{"formula": "Cd5Se3Te2", "sg": "R3m", "xc": "MACE-MPA-0 (machine-learned potential)", "energy of formation [eV per atom]": -0.56}